First-principles data

## Pd5Au7, (100) slab, t_film ≈ 13 Å, surface ∥ parent {10-12}_hex
r2SCAN results
average DOS within approximately ±0.2 eV of the Fermi level: 0.517 states/eV per atom

## Zr3IrRhAuZn3 in P3, Li_Zn, substitution level 1/9
HSE06 results
average DOS within approximately ±0.4 eV of the Fermi level: 0.500 states/eV per atom